DFT results

[HSE] zinc-blende InP [F-43m], P on In's site next to P on In's site, charge -1, spin 1/2, about C1 symmetry, nucleus: In with 4 P at 2.55 to 2.58 Å, 4.41 Å from the atom with the most spin (remark: this charge is never the stable one; the isotropic part lacks core polarization): isotropic ¹¹⁵In hyperfine coupling a = 103 MHz, axial ¹¹⁵In hyperfine coupling b (A∥ = a + 2b) = 7.79 MHz